Calculated properties

The complex formed by a Co interstitial defect and a substitutional Ge dopant in c-Si (charge +1, spin 1, about C2v symmetry, nucleus: Si with 3 Si at 2.35 Å and 1 Ge at 2.39 Å, 4.58 Å from the atom with the most spin, mean of 2 alike) was studied in PBEsol on HSE06 geometries, where its Voronoi atomic spin population ρ equals 0.014 electrons.
A substitutional vanadium dopant in Ag in #225 was studied in GGA-PBEsol, where its on-site magnetic moment of the V point defect, component along the net moment of the supercell equals 2.58 Bohr magnetons.